A two-dimensional (2D) nanosheet of ZrHf2S2Se4 (#12) (1L nanosheet) was studied in rVV10 (remark: doubtful), where its electron effective mass equals 0.37 electron masses.